Simulation summary

Formula & Symmetry & Method & Calculated band gap [eV] \\
\hline
rhombohedral BaCaPBr & R3m, #160 & r2SCAN+rVV10 & 1.6 \\
monoclinic ZnCrF5 & C2/c, #15 & hybrid DFT (HSE06) & 4.8 \\
cubic AgSc2Se4 & Fd-3m, #227 & hybrid DFT (HSE06) & 0.0 \\
monoclinic Ti2TaO6 & C2/m, #12 & hybrid DFT (HSE06) & 1.4 \\
monoclinic Rb2LaNpSe4 & P2/m, #10 & hybrid DFT (HSE06) & 1.8 \\
tetragonal ZnMnIn4Se8 & P-4, #81 & hybrid DFT (HSE06) & 2.0 \\
tetragonal Cs2CuMnCl6 & P4/nmm, #129 & r2SCAN+U+rVV10 & 0.4 \\
rhombohedral Zn4SeS3 & R3m, #160 & GW (G0W0@r2SCAN) & 3.1 \\
monoclinic FeNi & C2/m, #12 & hybrid DFT (HSE06) & 0.0 \\
monoclinic AlH5 & P2/m, #10 & hybrid DFT (HSE06) & 3.3 \\
HfP2O7 & Pa-3 & hybrid DFT (HSE06) & 7.2 \\
monoclinic YbGeBr4 & P2/m, #10 & hybrid DFT (HSE06) & 2.0 \\